Calculated properties

monoclinic K2Cu3O4 (C2/m, no. 12) was studied in r²SCAN+U, where its volume equals 12.6 A^3/atom.
Within r²SCAN, tetragonal Sc2WNiOs4B2 (P4/mbm, no. 127) is found to have a total magnetic moment per atom of 0.00 μB per atom.
Within r²SCAN+rVV10, triclinic OsWSe5 (P-1, no. 2) (without spin polarization) is found to have a calculated minimum vertical gap between the valence and conduction bands of 0.38 eV.
Within r²SCAN+rVV10, triclinic Pr6CoBr10 (P-1, no. 2) is found to have a modulus of rigidity of 10 GPa and an elastic modulus of 26 GPa.
triclinic Ti5O8 (P1, no. 1) was studied in HSE, where its total magnetic moment per atom equals 0.00 μB per atom.
rhombohedral Au2InSn2Si3 (R-3m, no. 166) was studied in r²SCAN, where its volume equals 23.1 A^3/atom.
Within r²SCAN, rhombohedral HfZrTi2Mn8 (R3m, no. 160) is found to have a bulk modulus B of 66 GPa.
rhombohedral HoCdMnScO6 (R3, no. 146) was studied in r²SCAN+U (remark: 4f moments left out), where its total magnetic moment per atom equals 0.00 μB per atom.
Within r²SCAN, monoclinic LuTh3Cr8Al6C6 (Cm, no. 8) is found to have a total magnetic moment per atom of 0.00 μB per atom.
Within r²SCAN, a (111)-oriented surface of tetragonal Cr3ZnN (P-4m2, no. 115) is found to have a surface formation energy of 1.98 J/m².
A (100)-oriented surface of orthorhombic As2Te3 (Cmc21, no. 36) was studied in r²SCAN+D4, where its surface formation energy equals 0.19 J/m².
tetragonal CuCoCr2Te6 (P-4m2, no. 115) was studied in r²SCAN+rVV10 (remark: the magnetic order is undecided), where its largest local moment equals 3.05 Bohr magnetons, its volume magnetization μ_0M equals 0.26 T, its magnitude of the spin polarization at the Fermi level equals 11 % and its lowest energy among non-FM spin configurations, referenced to FM equals 0.0 meV per magnetic atom.